Calculated properties

Q: What does r²SCAN+rVV10 give for an isolated slab with 8 metal-atom layers built from bulk P21/c ZrO2 in the (111) orientation (4 O replaced by 2 F apiece on each surface per 49 Å² cell) (remark: not checked against measurements)?
A: The effective coordination number in cation layer 1 (counted from the surface, mean of both faces) is 6.2, the effective coordination number in cation layer 2 (counted from the surface, mean of both faces) is 6.7, the effective coordination number in cation layer 3 (counted from the surface, mean of both faces) is 6.7 and the effective coordination number in cation layer 4 (counted from the surface, mean of both faces) is 6.7.

Q: What does r²SCAN+rVV10 give for an unsupported 7-cation-layer Hf0.5Zr0.5O2 (100) slab cleaved from the tetragonal P42/nmc phase (Miller indices referred to a 3.6 × 3.6 × 5.2 Å cell, alternating Hf and Zr planes, clean surface) (remark: not checked against measurements; the film left that phase as it relaxed, and what it became depends on the search)?
A: The effective coordination number in cation layer 1 (counted from the surface, mean of both faces) is 5.7, the effective coordination number in cation layer 2 (counted from the surface, mean of both faces) is 6.7, the effective coordination number in cation layer 3 (counted from the surface, mean of both faces) is 6.0 and the effective coordination number in cation layer 4 (counted from the surface, mean of both faces) is 7.3.

Task: estimate the r²SCAN+rVV10 result for an unsupported 6-cation-layer HfO2 (110) slab cleaved from the tetragonal P42/nmc phase (indexing cell: 3.6 × 3.6 × 5.2 Å, adsorbate: O (as peroxide), coverage per face: 1 O per 26 Å² cell) (remark: not checked against measurements; it may have no barrier to the lower form; only metastable).
Answer: effective coordination number in cation layer 1 (counted from the surface, mean of both faces) 6.0, effective coordination number in cation layer 2 (counted from the surface, mean of both faces) 6.6 and effective coordination number in cation layer 3 (counted from the surface, mean of both faces) 6.6

Q: What does r²SCAN+rVV10 give for a freestanding (0001)-oriented film of wurtzite GaN (P63mc, 6 cation layers thick) ((2×2) cell, NH2⁻(ads) on the (+) face, H⁺(ads) on the (−) face, 3 of each per 35 Å²) (remark: not checked against measurements)?
A: The effective coordination number in cation layer 1 (counted from the polarization's positive face) is 3.9, the effective coordination number in cation layer 2 (counted from the polarization's positive face) is 4.0, the effective coordination number in cation layer 3 (counted from the polarization's positive face) is 4.0, the effective coordination number in cation layer 4 (counted from the polarization's positive face) is 4.0, the effective coordination number in cation layer 5 (counted from the polarization's positive face) is 4.0 and the effective coordination number in cation layer 6 (counted from the polarization's positive face) is 4.0.

Task: estimate the r²SCAN+rVV10 result for a free-standing (001) film of 6 cation layers cut from θ (C2/m) Al2O3 (indexed on a 11.8 × 2.9 × 5.6 Å cell, 2×1 cell, with 1 × (O replaced by 2 F) on each face per 34 Å² cell) (remark: not checked against measurements).
Answer: effective coordination number in cation layer 1 (counted from the surface, mean of both faces) 4.8, effective coordination number in cation layer 2 (counted from the surface, mean of both faces) 4.9 and effective coordination number in cation layer 3 (counted from the surface, mean of both faces) 4.9

Q: What does r²SCAN+rVV10 give for a free-standing fluorite-type CeO2 (Fm-3m) nanosheet with (100) faces and 6 cation layers (29 Å² surface cell, 4 H2O added to each of the top and bottom faces) (remark: not checked against measurements)?
A: The effective coordination number in cation layer 1 (counted from the surface, mean of both faces) is 8.0, the effective coordination number in cation layer 2 (counted from the surface, mean of both faces) is 7.9 and the effective coordination number in cation layer 3 (counted from the surface, mean of both faces) is 8.0.

Q: What does r²SCAN+rVV10 give for a freestanding (001)-oriented film of GeO2 in the α-PbO2 structure (Pbcn, 6 cation layers thick) (Miller indices referred to a 4.3 × 5.3 × 4.8 Å cell, clean surface) (remark: not checked against measurements)?
A: The effective coordination number in cation layer 1 (counted from the surface, mean of both faces) is 4.0, the effective coordination number in cation layer 2 (counted from the surface, mean of both faces) is 6.0 and the effective coordination number in cation layer 3 (counted from the surface, mean of both faces) is 6.0.

Q: What does r²SCAN+rVV10 give for an isolated TiO2(110) slab of 10 cation layers cleaved from bulk anatase (I41/amd) (unpassivated) (remark: not checked against measurements)?
A: The effective coordination number in cation layer 1 (counted from the surface, mean of both faces) is 4.0, the effective coordination number in cation layer 2 (counted from the surface, mean of both faces) is 5.4, the effective coordination number in cation layer 3 (counted from the surface, mean of both faces) is 5.8, the effective coordination number in cation layer 4 (counted from the surface, mean of both faces) is 5.9 and the effective coordination number in cation layer 5 (counted from the surface, mean of both faces) is 5.9.

Task: estimate the r²SCAN+rVV10 result for an unsupported (101) slab of rutile SnO2 (space group P42/mnm) containing 10 cation layers (unpassivated) (remark: not checked against measurements).
Answer: effective coordination number in cation layer 1 (counted from the surface, mean of both faces) 4.8, effective coordination number in cation layer 2 (counted from the surface, mean of both faces) 6.0, effective coordination number in cation layer 3 (counted from the surface, mean of both faces) 6.0, effective coordination number in cation layer 4 (counted from the surface, mean of both faces) 6.0 and effective coordination number in cation layer 5 (counted from the surface, mean of both faces) 6.0